{"compound": "Ru_Al at the Σ5 (310)[001] STGB of CsCl-type IrAl", "system": "one solute per 0.85 nm² of GB, occupying the most loosely packed Al site", "method": "r2SCAN", "remark": "not checked against measurements", "segregation energy relative to a substitutional site in bulk IrAl (negative = favorable segregation) [eV]": -1.62}